Calculated properties

[ωB97X-D3(BJ)] gaseous Nb(vinyl)F4⁻, doublet, anion of: tetrafluoro(vinyl)niobium: maximum F–Nb–F valence angle = 177 degrees